zinc-blende InSb in F-43m, +3% biaxial strain in the (001) plane; DFT (PBEsol); energy relative to the unstrained cell: 10.31 meV/atom; mean in-plane stress, positive in tension: 1.569 GPa
alpha-CsCl in Pm-3m, -0.75% biaxial strain in the (001) plane; HSE06 hybrid DFT; theoretical smallest direct gap: 6.744 eV [lab value: unstrained CsCl (Pm-3m): band gap 8.0 eV]